Simulation summary

- Ta2O5 (Pbam): DFT (PBEsol) calculated largest spacing between adjacent energy levels near the Fermi level 3.094 eV, calculated energy gap between occupied and unoccupied states 3.094 eV; vs experimental value: Ta2O5 (phase not stated): band gap 4.0 eV (n-type)
- A-type Y2O3 (P-3m1): DFT-LDA calculated largest spacing between adjacent energy levels near the Fermi level 4.078 eV, calculated energy gap between occupied and unoccupied states 4.078 eV; vs experimental value: Y2O3 (cubic, Ia-3): band gap 5.6 eV
- LiH (R-3m), under -2.4% of biaxial strain in the (111) plane: PBE0 calculated largest spacing between adjacent energy levels near the Fermi level 4.696 eV, calculated energy gap between occupied and unoccupied states 4.696 eV
- BN, 2D slab: HSE06 hybrid DFT calculated largest spacing between adjacent energy levels near the Fermi level 5.632 eV, calculated energy gap between occupied and unoccupied states 5.632 eV
- ordered InTe0.5Se0.5 (P1): PBE0@PBE calculated largest spacing between adjacent energy levels near the Fermi level 1.515 eV, calculated energy gap between occupied and unoccupied states 1.515 eV
- CdTe (P3m1), neutral missing Te atom (V_Te), 36-atom cell: HSE06@PBE calculated largest spacing between adjacent energy levels near the Fermi level 1.993 eV, calculated energy gap between occupied and unoccupied states 1.993 eV; vs experimental value: undoped CdTe (F-43m): band gap 1.5 eV (bulk)
- Zn3SiGe2N6 (C2/m), neutral missing Zn atom (V_Zn) (site 2 of 2), 36-atom cell: r2SCAN meta-GGA (remark: doubtful: the moment doesn't fit the electron count, so bands are partly filled on this k-mesh) calculated largest spacing between adjacent energy levels near the Fermi level 1.964 eV, calculated energy gap between occupied and unoccupied states 0.000 eV
- cubic diamond (C): HSE06@PBE calculated largest spacing between adjacent energy levels near the Fermi level 5.305 eV, calculated energy gap between occupied and unoccupied states 5.305 eV; vs experimental value: band gap 5.6 eV (diamond, 300 K)
- ordered InAs0.25P0.75 (P-43m): SCAN calculated largest spacing between adjacent energy levels near the Fermi level 0.647 eV, calculated energy gap between occupied and unoccupied states 0.647 eV
- 3C-SiC (F-43m), Al substituting for Si, 1 in 27: r2SCAN meta-GGA (remark: doubtful: the moment doesn't fit the electron count, so bands are partly filled on this k-mesh) calculated largest spacing between adjacent energy levels near the Fermi level 1.623 eV, calculated energy gap between occupied and unoccupied states 0.000 eV; vs experimental value: undoped SiC (cubic, F-43m): band gap 2.39 eV (300 K)
- HfZr2SiO8 (Cmmm), Nb substitutional on Hf (Nb_Hf), 1 in 4: vdW-DF-C09 calculated largest spacing between adjacent energy levels near the Fermi level 1.506 eV, calculated energy gap between occupied and unoccupied states 0.575 eV
- α-quartz SiO2 (P3_121), Sb substitutional on Si (Sb_Si), 16.7% Sb: PBE0 calculated largest spacing between adjacent energy levels near the Fermi level 2.581 eV, calculated energy gap between occupied and unoccupied states 2.436 eV, net μ_spin per cell 1 μB, largest atomic spin magnetic moment 0.240 μB; vs experimental value: undoped SiO2 (quartz, P3121): band gap 9.0 eV (approximate)
- Al3GaSb2As2 (Amm2), neutral Sb on the Al site (Sb_Al) (site 2 of 2), 32-atom cell: r2SCAN meta-GGA calculated largest spacing between adjacent energy levels near the Fermi level 0.262 eV, calculated energy gap between occupied and unoccupied states 0.000 eV
- ordered Hf0.75Zr0.25O2 (Amm2), neutral missing O atom (V_O) (site 1 of 6), 24-atom cell: HSE06 hybrid DFT calculated largest spacing between adjacent energy levels near the Fermi level 3.313 eV, calculated energy gap between occupied and unoccupied states 2.106 eV
- Al3NO3 (R-3m), neutral missing N atom (V_N), 56-atom cell: PBE+D3 calculated largest spacing between adjacent energy levels near the Fermi level 2.736 eV, calculated energy gap between occupied and unoccupied states 0.357 eV
- Si2N2O (Cmc2_1), P substitutional on O (P_O), 16.7% P: WC calculated largest spacing between adjacent energy levels near the Fermi level 3.172 eV, calculated energy gap between occupied and unoccupied states 0.821 eV
- CrF3 (R-3c), neutral missing F atom (V_F), 32-atom cell: r²SCAN0 calculated largest spacing between adjacent energy levels near the Fermi level 2.202 eV, calculated energy gap between occupied and unoccupied states 1.615 eV, net μ_spin per cell 25 μB, largest atomic spin magnetic moment 2.689 μB
- SnSrN2 (P4/nmm), Nb substitutional on Sn (Nb_Sn), 1 in 8: DFT (PBE) (remark: doubtful: the moment doesn't fit the electron count, so bands are partly filled on this k-mesh) calculated largest spacing between adjacent energy levels near the Fermi level 0.502 eV, calculated energy gap between occupied and unoccupied states 0.000 eV
- α-TiNBr: vdW-DF-cx calculated largest spacing between adjacent energy levels near the Fermi level 0.573 eV, calculated energy gap between occupied and unoccupied states 0.573 eV
- AlTlPAs (P3m1): DFT (PBE) calculated largest spacing between adjacent energy levels near the Fermi level 0.414 eV, calculated energy gap between occupied and unoccupied states 0.000 eV
- Al3GaIn2N6 (Cm), neutral missing Al atom (V_Al) (site 2 of 3), 36-atom cell: DFT-LDA calculated largest spacing between adjacent energy levels near the Fermi level 1.212 eV, calculated energy gap between occupied and unoccupied states 0.000 eV
- ordered Sc0.25Al0.75N (Pm-3m), O substitutional on N (O_N) (next to 6 Al), 6.25% O: HSE06 hybrid DFT calculated largest spacing between adjacent energy levels near the Fermi level 3.543 eV, calculated energy gap between occupied and unoccupied states 0.000 eV
- ordered Ga0.125Al0.875P (Pm), As substitutional on P (As_P) (site 4 of 6), 1 in 16: HSE06@PBE calculated largest spacing between adjacent energy levels near the Fermi level 2.467 eV, calculated energy gap between occupied and unoccupied states 2.467 eV
- LiH2N (P4_2/ncm): HSEsol calculated largest spacing between adjacent energy levels near the Fermi level 4.857 eV, calculated energy gap between occupied and unoccupied states 4.857 eV